DFT results

Ca2Ga4Si5O18 in #66, temperature: 300 by DFT (PBEsol) → PBEsol-BTE ratio of four-phonon to total scattering for heat-transporting modes at room temperature 26.3 %, mean free path at which the normalised cumulative κ_ph reaches 0.5 at room temperature in PBEsol BTE calculations 42.4 nm
MgVO3 in Cmcm, temperature: 300 by DFT (PBEsol) → PBEsol-BTE ratio of four-phonon to total scattering for heat-transporting modes at room temperature 24.2 %, mean free path at which the normalised cumulative κ_ph reaches 0.5 at room temperature in PBEsol BTE calculations 54.1 nm
LaBiSe (lanthanum bismuth selenide) in #129, temperature: 300, grain: 20 by DFT (PBEsol) → PBEsol-BTE ratio of four-phonon to total scattering for heat-transporting modes at room temperature 11.5 %, mean free path at which the normalised cumulative κ_ph reaches 0.5 at room temperature in PBEsol BTE calculations 18.5 nm
Ba2CrNbO6 in P63/mmc, temperature: 300 by DFT (PBEsol) → PBEsol-BTE ratio of four-phonon to total scattering for heat-transporting modes at room temperature 4.5 %, mean free path at which the normalised cumulative κ_ph reaches 0.5 at room temperature in PBEsol BTE calculations 73.1 nm
trirutile Cr2WO6, temperature: 300 by DFT (PBEsol) → PBEsol-BTE ratio of four-phonon to total scattering for heat-transporting modes at room temperature 2.9 %, mean free path at which the normalised cumulative κ_ph reaches 0.5 at room temperature in PBEsol BTE calculations 133.8 nm